Computed values

Formula & Space group & Theory & Heat of formation [eV per atom] \\
\hline
CdNi$_{3}$O$_{6}$ & R3 & r2SCAN+U & -0.93 \\
Ta$_{2}$NS$_{2}$ & P$\bar{3}$m1 & r2SCAN+rVV10 & -1.20 \\
La$_{2}$ICl$_{2}$ & C2/m & r2SCAN+rVV10 & -1.99 \\
Si & P2$_{1}$/m & r2SCAN & 0.06 \\
RbTe$_{6}$ & Cmmm & r2SCAN+rVV10 & -0.23 \\
YIn$_{3}$Cl$_{6}$ & P2$_{1}$ & r2SCAN+rVV10 & -1.67 \\
HoIr2Si & I41/amd & PBE & -1.01 \\
MgMnBi & P21/m & r2SCAN & -0.12 \\
BPN2F2 & Pc & optB86b-vdW & -1.62 \\
Co5O8 & R-3m & r2SCAN+U & -1.02 \\
LiBaPrTe$_{3}$ & Cmcm & PBE & -1.50 \\
CrSeCl & Pmmn & PBE & -0.82 \\
AlTeBr & Pnma & r2SCAN+D4 & -0.88 \\
VTcB & Cmcm & r2SCAN & -0.59 \\
CdZnNCl & Pnma & r2SCAN & -0.51 \\
Na$_{2}$BeSnS$_{4}$ & I$\bar{4}$ & r2SCAN+rVV10 & -1.04 \\